DFT results

When Na2HgGa (F-43m) is calculated with r²SCAN, the ΔEf is -0.16 eV atom⁻¹.
We ran GGA-PBE on Mn2Hf3Ta2O13 (Cm) and found that its ΔEf is -2.81 eV atom⁻¹.